First-principles data

| Crystal | Theory | Remark | Density [g/cm³] |
|---|---|---|---|
| amorphous Sb50Te50 | r2SCAN+rVV10 | a learned potential made the glass | 5.91 |